Calculations on a Zn atom (bonded to 4 O; 3.47 Å from the defect) at interstitial H (charge -1; as a hydroxyl; nearest metals Zn at 2.5 Å, Ga at 2.5 Å, Zn at 2.5 Å, Ga at 2.7 Å and Zn at 3.0 Å) in non-crystalline In–Ga–Zn oxide with [In]:[Ga]:[Zn] = 1:3:6 with DFT-r2SCAN (remark: not checked against measurements; a learned potential made the glass; metals trap two of the electrons, and in HSE06 such forms are almost never as stable as charge +1; includes a lasting rearrangement of the glass; without the cell's charged background, about 0.2 eV higher per unit of positive charge; with the core hole its sign may differ) yield an initial-state Zn 1s core-level shift (CLS) from the mean Zn binding energy in the defect-free film of 0.04 eV and an initial-state zinc 1s core-electron binding energy minus that of the same atom without the defect of 0.26 eV. With DFT-r2SCAN, we obtain for a Zn atom (bonded to 4 O; 3.77 Å from the defect) at interstitial H (charge -1; as a hydroxyl; nearest metals Zn at 2.3 Å, Zn at 2.5 Å, Zn at 2.7 Å, In at 2.7 Å and In at 2.7 Å) in amorphous oxide of In and Zn in the atomic ratio 1:3 (remark: not checked against measurements; a learned potential made the glass; it may ionize in a larger cell; metals trap two of the electrons, and in HSE06 such forms are almost never as stable as charge +1; without the cell's charged background, about 0.2 eV higher per unit of positive charge; with the core hole its sign may differ) an initial-state Zn 1s core-level shift (CLS) from the mean Zn binding energy in the defect-free film of 0.01 eV and an initial-state zinc 1s core-electron binding energy minus that of the same atom without the defect of -0.07 eV. With DFT-r2SCAN, we obtain for a Zn atom (bonded to 4 O; to 5 O without the defect; 2.20 Å from the defect) at interstitial H (charge -1; as a hydroxyl; nearest metals Zn at 2.2 Å, Zn at 2.2 Å, Zn at 2.6 Å, In at 2.7 Å and In at 2.9 Å) in amorphous oxide of In and Zn in the atomic ratio 1:2 (remark: not checked against measurements; a learned potential made the glass; it may ionize in a larger cell; metals trap two of the electrons, and in HSE06 such forms are almost never as stable as charge +1; without the cell's charged background, about 0.2 eV higher per unit of positive charge; with the core hole its sign may differ) an initial-state Zn 1s core-level shift (CLS) from the mean Zn binding energy in the defect-free film of 0.26 eV and an initial-state zinc 1s core-electron binding energy minus that of the same atom without the defect of 0.43 eV. With DFT-r2SCAN, we obtain for a Zn atom (bonded to 5 O; to 4 O without the defect; 2.48 Å from the defect) at interstitial H (charge -1; as a hydroxyl; nearest metals Zn at 2.3 Å, Zn at 2.4 Å, Zn at 2.5 Å, Ga at 2.5 Å and Zn at 2.7 Å) in amorphous Ga-Zn oxide (Ga:Zn = 1:5) (remark: not checked against measurements; a learned potential made the glass; metals trap two of the electrons, and in HSE06 such forms are almost never as stable as charge +1; includes a lasting rearrangement of the glass; without the cell's charged background, about 0.2 eV higher per unit of positive charge; with the core hole its sign may differ) an initial-state Zn 1s core-level shift (CLS) from the mean Zn binding energy in the defect-free film of -0.22 eV and an initial-state zinc 1s core-electron binding energy minus that of the same atom without the defect of -0.39 eV. With DFT-r2SCAN, we obtain for a Zn atom (bonded to 4 O; 2.98 Å from the defect) at interstitial H (charge -1; as H on metal; nearest metals Ga at 1.6 Å, Ga at 2.4 Å, Zn at 3.0 Å, Zn at 3.2 Å and Zn at 3.3 Å) in amorphous Ga-Zn oxide (Ga:Zn = 1:2) (remark: not checked against measurements; a learned potential made the glass; usually not the lowest form at this charge; includes a lasting rearrangement of the glass; without the cell's charged background, about 0.2 eV higher per unit of positive charge; with the core hole its sign may differ) an initial-state Zn 1s core-level shift (CLS) from the mean Zn binding energy in the defect-free film of 0.42 eV and an initial-state zinc 1s core-electron binding energy minus that of the same atom without the defect of -0.24 eV. With DFT-r2SCAN, we obtain for a Zn atom (bonded to 4 O; to 5 O without the defect; 1.73 Å from the defect) at an O vacancy with one H 4.0 Å away (charge -1; as H on metal; the missing O was bonded to 2 In and 1 Ga; the metals nearest to the vacant site are Zn at 1.7 Å, In at 2.0 Å, In at 2.5 Å, Zn at 3.0 Å and Ga at 3.5 Å) in amorphous InGaZnO4 (cooled at 270 K/ps) (remark: not checked against measurements; a learned potential made the glass; it may ionize in a larger cell; metals trap two of the electrons, and in HSE06 such forms are almost never as stable as charge +1; without the cell's charged background, about 0.2 eV higher per unit of positive charge; with the core hole its sign may differ) an initial-state Zn 1s core-level shift (CLS) from the mean Zn binding energy in the defect-free film of 0.43 eV and an initial-state zinc 1s core-electron binding energy minus that of the same atom without the defect of 0.80 eV. Calculations on a Zn atom (bonded to 4 O; to 5 O without the defect; 2.60 Å from the defect) at interstitial H (charge +1; as a hydroxyl; nearest metals In at 2.5 Å, In at 2.6 Å, Zn at 2.6 Å, In at 2.7 Å and Zn at 2.7 Å) in non-crystalline In–Ga–Zn oxide with [In]:[Ga]:[Zn] = 5:1:3 with DFT-r2SCAN (remark: not checked against measurements; a learned potential made the glass; without the cell's charged background, about 0.2 eV higher per unit of positive charge; with the core hole its sign may differ) yield an initial-state Zn 1s core-level shift (CLS) from the mean Zn binding energy in the defect-free film of 0.07 eV and an initial-state zinc 1s core-electron binding energy minus that of the same atom without the defect of 0.06 eV. With DFT-r2SCAN, we obtain for a Zn atom (neighbours O at 1.96, 2.04, 2.04 and 2.50 Å; H at 1.68 Å; nearest metal Zn at 2.94 Å; 1.68 Å from the defect) at an O vacancy holding two H (charge 0; as two H on metals; the missing O was bonded to 2 In and 2 Zn; nearest metals In at 2.0 Å, Zn at 2.1 Å, Zn at 2.2 Å, In at 2.9 Å and Ga at 3.1 Å) in non-crystalline In–Ga–Zn oxide with [In]:[Ga]:[Zn] = 1:1:4 (remark: not checked against measurements; a learned potential made the glass; with the core hole its sign may differ) an initial-state Zn 1s core-level shift (CLS) from the mean Zn binding energy in the defect-free film of 0.62 eV and an initial-state zinc 1s core-electron binding energy minus that of the same atom without the defect of 0.44 eV. With DFT-r2SCAN, we obtain for a Zn atom (bonded to 5 O; 3.90 Å from the defect) at an O vacancy with one H 3.3 Å away (charge -1; as H on metal; the missing O was bonded to 3 In and 1 Zn; the metals nearest to the vacant site are In at 1.7 Å, In at 2.1 Å, In at 2.5 Å, In at 2.7 Å and Zn at 3.7 Å) in amorphous In-Ga-Zn oxide (In:Ga:Zn = 3:1:2) (remark: not checked against measurements; a learned potential made the glass; it may ionize in a larger cell; metals trap two of the electrons, and in HSE06 such forms are almost never as stable as charge +1; without the cell's charged background, about 0.2 eV higher per unit of positive charge; with the core hole its sign may differ) an initial-state Zn 1s core-level shift (CLS) from the mean Zn binding energy in the defect-free film of -0.61 eV and an initial-state zinc 1s core-electron binding energy minus that of the same atom without the defect of 0.09 eV. Calculations on a Zn atom (bonded to 4 O; 3.37 Å from the defect) at interstitial H (charge -1; as H on metal; nearest metals Zn at 1.6 Å, Zn at 1.7 Å, Zn at 2.4 Å, Zn at 2.5 Å and In at 3.1 Å) in amorphous oxide of In and Zn in the atomic ratio 1:5 with DFT-r2SCAN (remark: not checked against measurements; a learned potential made the glass; usually not the lowest form at this charge; without the cell's charged background, about 0.2 eV higher per unit of positive charge; with the core hole its sign may differ) yield an initial-state Zn 1s core-level shift (CLS) from the mean Zn binding energy in the defect-free film of -0.03 eV and an initial-state zinc 1s core-electron binding energy minus that of the same atom without the defect of 0.08 eV. Calculations on a Zn atom (bonded to 4 O; 2.59 Å from the defect) at interstitial H (charge -1; as H on metal; nearest metals Zn at 1.7 Å, Ga at 1.7 Å, Zn at 2.6 Å, Ga at 3.2 Å and In at 3.3 Å) in non-crystalline In–Ga–Zn oxide with [In]:[Ga]:[Zn] = 1:1:2 with DFT-r2SCAN (remark: not checked against measurements; a learned potential made the glass; usually not the lowest form at this charge; includes a lasting rearrangement of the glass; without the cell's charged background, about 0.2 eV higher per unit of positive charge; with the core hole its sign may differ) yield an initial-state Zn 1s core-level shift (CLS) from the mean Zn binding energy in the defect-free film of -0.14 eV and an initial-state zinc 1s core-electron binding energy minus that of the same atom without the defect of 0.14 eV. With DFT-r2SCAN, we obtain for a Zn atom (neighbours O at 1.90, 1.94 and 2.06 Å; H at 1.60 Å; nearest metal Ga at 2.93 Å; 1.6 Å from the defect) at interstitial H (charge -1; as H on metal; nearest metals Zn at 1.6 Å, Ga at 1.8 Å, In at 2.8 Å, In at 3.1 Å and In at 3.3 Å) in non-crystalline In–Ga–Zn oxide with [In]:[Ga]:[Zn] = 2:1:2 (remark: not checked against measurements; a learned potential made the glass; usually not the lowest form at this charge; without the cell's charged background, about 0.2 eV higher per unit of positive charge; with the core hole its sign may differ) an initial-state Zn 1s core-level shift (CLS) from the mean Zn binding energy in the defect-free film of 0.19 eV and an initial-state zinc 1s core-electron binding energy minus that of the same atom without the defect of 0.12 eV. Calculations on a Zn atom (bonded to 4 O; 2.46 Å from the defect) at interstitial H (charge +1; as a hydroxyl; nearest metals Zn at 2.5 Å, Ga at 2.5 Å, Ga at 2.5 Å, Ga at 2.6 Å and Zn at 2.8 Å) in amorphous Ga-Zn oxide (Ga:Zn = 1:1) with DFT-r2SCAN (remark: not checked against measurements; a learned potential made the glass; includes a lasting rearrangement of the glass; without the cell's charged background, about 0.2 eV higher per unit of positive charge; with the core hole its sign may differ) yield an initial-state Zn 1s core-level shift (CLS) from the mean Zn binding energy in the defect-free film of -0.29 eV and an initial-state zinc 1s core-electron binding energy minus that of the same atom without the defect of 0.02 eV.